Simulation summary

transition-state theory on optB88-vdW//r2SCAN+rVV10 gives the reaction HfCp(OMe)3 → Hf(OMe)3* + C5H5* (HfCp(OMe)3 = (cyclopentadienyl)trimethoxohafnium) on bare Co(0001) (0.84 nm² cell, gas at 10 Pa) (remark: r2SCAN+rVV10 missed its lab check on sticking probabilities; crowded by its periodic images; the saddle covers only part of the step; the saddle may be that of another motion; with estimated vibrations) a base-10 logarithm of the unimolecular rate constant from the adsorbed state in s⁻¹ at 250 °C of 6.8. r2SCAN predicts that Si:C (Fd-3m, [C] = 7.7×10²⁰ cm⁻³, 1.56% of Si sites) (periodic dopants in the neutral charge state, lattice vectors of the r2SCAN-relaxed undoped host, spin-orbit effects omitted) (remark: not checked against measurements) has an rms electron–impurity matrix element times supercell volume at momentum transfer 0.58 Å⁻¹, 0.04 eV from the band edge of 25 eV Å³. rev-vdW-DF2 predicts that the elementary step CH2C* → CH2* + C* on Al3Ti(110) with Al termination (remark: the saddle has no imaginary mode on a rigid slab) has a d_TS(C–C) of the breaking bond of 2.38 angstrom, a q_Bader(ads) at the TS of -3.22 e and a ΔZPE‡ (forward) of -0.11 eV. ωB97M(2)//PBE0-D3(BJ) predicts that the gas-phase reaction ZrCl2(OiPr)2 → ZrCl2(OiPr) + OiPr (remark: not checked against measurements) has a bond dissociation enthalpy at 298 K of 493.9 kJ mol⁻¹.